Simulation summary

Si dangling bond back-bonded to two N and one O near the Si2N2O/Si(001) interface, 3.5 Å into the amorphous Si2N2O from interface 1, total charge 0, reaction: Si-H + H′2 → Si-H′ + HH′ by DFT-HSE06 (remark: one path at one site in one model; not checked against measurements) -> energy of the initial state relative to the neutral passivated site alone and H2 in the gas 0.84 eV, energy of the transition state relative to the neutral passivated site alone and H2 in the gas 2.85 eV, energy of the final state relative to the neutral passivated site alone and H2 in the gas 0.27 eV
a Si dangling bond (backed by three O) near the interface of SiO2 on the polar faces of 4H-SiC, 4.6 Å into the amorphous SiO2 from interface 1, the Si face, (0001), of 4H-SiC against SiO2, total charge 0, reaction: Si-H + H′2 → Si-H′ + HH′ by HISS (remark: one path at one site in one model; the same calculation in HSE06 missed its lab check) -> energy of the initial state relative to the neutral passivated site alone and H2 in the gas 0.03 eV, energy of the transition state relative to the neutral passivated site alone and H2 in the gas 3.03 eV, energy of the final state relative to the neutral passivated site alone and H2 in the gas 0.05 eV
near-interface N dangling bond with three Ga back bonds for SiO2 on polar-oriented GaN, 1.0 Å into the GaN from interface 2, the N face, (000-1), of GaN against SiO2, total charge 0, reaction: among the atoms of N-H + H′2, a step that breaks H-H and forms N-H and Si-H by r²SCAN+rVV10 (remark: one path at one site in one model; not checked against measurements) -> energy of the initial state relative to the neutral passivated site alone and H2 in the gas 1.26 eV, energy of the final state relative to the neutral passivated site alone and H2 in the gas 1.43 eV
threefold-coordinated Si atom with one dangling bond and three Si neighbours, near the interface between Al2O3 and Si(001), 0.9 Å into the Si from interface 1, the upper (001) face of Si against Al2O3, total charge 0, reaction: Si-H + H′2 → Si-H′ + HH′ by HISS (remark: one path at one site in one model; the same calculation in HSE06 missed its lab check) -> energy of the initial state relative to the neutral passivated site alone and H2 in the gas 0.33 eV, energy of the final state relative to the neutral passivated site alone and H2 in the gas 0.33 eV
Hf3≡O• dangling bond near the a-HfO2/1L WS2 interface, 1.4 Å into the amorphous HfO2 from interface 2, total charge 0, reaction: O-H + H′2 → O-H′ + HH′ by HISS (remark: one path at one site in one model; not checked against measurements) -> energy of the initial state relative to the neutral passivated site alone and H2 in the gas 0.43 eV, energy of the transition state relative to the neutral passivated site alone and H2 in the gas 1.55 eV, energy of the final state relative to the neutral passivated site alone and H2 in the gas 0.42 eV
near-interface N dangling bond with two Si back bonds for Si3N4 on polar-oriented GaN, 2.7 Å into the amorphous Si3N4 from interface 1, the Ga face, (0001), of GaN against Si3N4, total charge 0, reaction: N-H + H′2 → N-H′ + HH′ by r²SCAN+rVV10 (remark: one path at one site in one model; the bonds that change differ from those named; not checked against measurements) -> energy of the initial state relative to the neutral passivated site alone and H2 in the gas 1.79 eV, energy of the final state relative to the neutral passivated site alone and H2 in the gas 0.70 eV
an As dangling bond (backed by one Al, one Ga and one In) near the interface of Al2O3 on As-terminated In0.5Ga0.5As(001), 1.0 Å into the In0.5Ga0.5As from interface 2, the lower As-terminated (001) face of In0.5Ga0.5As against Al2O3, total charge 0, reaction: As-H + H′2 → As-H′ + HH′ by DFT-r2SCAN (remark: one path at one site in one model; an end point may not be fully relaxed; not checked against measurements) -> energy of the initial state relative to the neutral passivated site alone and H2 in the gas 0.28 eV, energy of the final state relative to the neutral passivated site alone and H2 in the gas 0.28 eV
Si dangling bond back-bonded to two Si and one O near the HfO2/Si(001) interface, 0.6 Å into the Si from interface 2, the lower (001) face of Si against HfO2, total charge 0, reaction: Si-H + H′2 → Si-H′ + HH′ by r²SCAN+rVV10 (remark: one path at one site in one model; the reactants have a lower arrangement; the same calculation in HSE06 missed its lab check) -> energy of the initial state relative to the neutral passivated site alone and H2 in the gas 0.39 eV
Si dangling bond back-bonded to two Si and one O near the SiO2/Si(001) interface, 1.2 Å into the Si from interface 1, total charge 0, reaction: Si-H + H′2 → Si-H′ + HH′ by r²SCAN+rVV10 (remark: one path at one site in one model; the same calculation in HSE06 missed its lab check) -> energy of the initial state relative to the neutral passivated site alone and H2 in the gas -0.11 eV, energy of the transition state relative to the neutral passivated site alone and H2 in the gas 1.95 eV, energy of the final state relative to the neutral passivated site alone and H2 in the gas 0.50 eV
near-interface N dangling bond back-bonded to three Ga atoms in Al2O3/Al0.25Ga0.75N(0001), 1.0 Å into the Al0.25Ga0.75N from interface 2, the N face, (000-1), of Al0.25Ga0.75N against Al2O3, total charge 0, reaction: N-H + H′2 → N-H′ + HH′ by DFT-r2SCAN (remark: one path at one site in one model; not checked against measurements) -> energy of the initial state relative to the neutral passivated site alone and H2 in the gas 0.88 eV, energy of the transition state relative to the neutral passivated site alone and H2 in the gas 2.80 eV, energy of the final state relative to the neutral passivated site alone and H2 in the gas 0.88 eV
an N dangling bond (backed by three Ga) near the interface of Al2O3 on GaN(0001), 1.1 Å into the GaN from interface 2, the N face, (000-1), of GaN against Al2O3, total charge 0, reaction: N-H + H′2 → N-H′ + HH′ by r²SCAN+rVV10 (remark: one path at one site in one model; not checked against measurements) -> energy of the initial state relative to the neutral passivated site alone and H2 in the gas 1.28 eV, energy of the transition state relative to the neutral passivated site alone and H2 in the gas 3.12 eV, energy of the final state relative to the neutral passivated site alone and H2 in the gas 1.28 eV
O dangling bond with two Hf back bonds close to the interface of amorphous HfO2 on monolayer WSe2, 1.5 Å into the amorphous HfO2 from interface 1, total charge 0, reaction: O-H + H′2 → O-H′ + HH′ by r²SCAN+rVV10 (remark: one path at one site in one model; not checked against measurements) -> energy of the initial state relative to the neutral passivated site alone and H2 in the gas -0.14 eV, energy of the transition state relative to the neutral passivated site alone and H2 in the gas 3.57 eV, energy of the final state relative to the neutral passivated site alone and H2 in the gas -0.06 eV
a Ge dangling bond (backed by three O) near the interface of GeO2 on Ge(001), 3.7 Å into the amorphous GeO2 from interface 2, total charge 0, reaction: Ge-H + H′2 → Ge-H′ + HH′ by DFT-r2SCAN (remark: one path at one site in one model; not checked against measurements) -> energy of the initial state relative to the neutral passivated site alone and H2 in the gas -0.05 eV, energy of the transition state relative to the neutral passivated site alone and H2 in the gas 3.11 eV
SiO2 on fully strained Si0.75Ge0.25(001) (a_∥ = a_Si), Si dangling bond (backed by two Si and one Ge, a centre of the Pb family) near the interface, 0.9 Å into the Si0.75Ge0.25 from interface 1, total charge 0, reaction: Si-H + H′2 → Si-H′ + HH′ by DFT-r2SCAN (remark: one path at one site in one model; the same calculation in HSE06 missed its lab check) -> energy of the initial state relative to the neutral passivated site alone and H2 in the gas 0.08 eV, energy of the transition state relative to the neutral passivated site alone and H2 in the gas 2.57 eV, energy of the final state relative to the neutral passivated site alone and H2 in the gas 0.17 eV
dangling bond on an N atom bonded to two Ga and one Al, near Si3N4/polar-Al0.25Ga0.75N interfaces, 1.0 Å into the Al0.25Ga0.75N from interface 2, the N face, (000-1), of Al0.25Ga0.75N against Si3N4, total charge 0, reaction: N-H + H′2 → N-H′ + HH′ by HISS (remark: one path at one site in one model; an end point may not be fully relaxed; not checked against measurements) -> energy of the initial state relative to the neutral passivated site alone and H2 in the gas 0.81 eV
Si4O5N2 on Si(001), Si dangling bond (backed by three Si, a centre of the Pb family) near the interface, 0.9 Å into the Si from interface 1, total charge 0, reaction: Si-H + H′2 → Si-H′ + HH′ by DFT-r2SCAN (remark: one path at one site in one model; the same calculation in HSE06 missed its lab check) -> energy of the initial state relative to the neutral passivated site alone and H2 in the gas 0.49 eV, energy of the transition state relative to the neutral passivated site alone and H2 in the gas 2.54 eV, energy of the final state relative to the neutral passivated site alone and H2 in the gas 0.60 eV
an N dangling bond (backed by two Si) near the interface of Si3N4 on Si(001), 1.6 Å into the amorphous Si3N4 from interface 1, total charge 0, reaction: N-H + H′2 → N-H′ + HH′ by RPBE (remark: one path at one site in one model; not checked against measurements) -> energy of the initial state relative to the neutral passivated site alone and H2 in the gas 0.98 eV, energy of the final state relative to the neutral passivated site alone and H2 in the gas 0.98 eV